| compound | space group | case | functional | remark | result |
|---|---|---|---|---|---|
| RuIr | P-6m2 | (11-20) slab, 8.1 Å film | GGA-PBE | - | work function Φ 4.83 eV |
| ordered LiGa0.5Al0.5O2 | C2/m | (010) slab, 5.7 Å film | r2SCAN+rVV10 | doubtful: it includes the strain energy of another functional's geometry | surface energy 2.12 J m-2 |
| LiAgCo2O4 | C2/m | (010) slab, 7.1 Å film | GGA-PBE | doubtful: it includes the strain energy of another functional's geometry | surface energy 1.32 J m-2 |
| Sr16H16Br15Cl | I4mm | - | HSE06@PBE | - | calculated largest eigenvalue gap in the neighborhood of the Fermi level 4.820 eV; calculated E_LUMO − E_HOMO 4.820 eV |